{"formula": "amorphous multicomponent oxide with In, Ga and Zn cations in a mole ratio of 4:2:3", "case": "Zn atom (bonded to 4 O; 3.57 Å from the defect) at interstitial H (charge +1; as a hydroxyl; nearest metals Ga at 2.4 Å, Zn at 2.5 Å, In at 2.5 Å, Zn at 2.7 Å and In at 2.7 Å)", "xc": "LAK on r2SCAN geometries", "remark": "such values missed their lab check; a learned potential made the glass", "QCC C_Q for Zn-67 [MHz]": 32.0}